Calculated properties

With r²SCAN, we obtain for the (21-31) surface of La3Ga5GeO14 (P321) a surface energy γ of 1.19 J/m2.

Calculations on the (001) facet of monoclinic calcium orthoarsenate (#15) with r²SCAN yield a surface energy γ of 0.75 J/m2.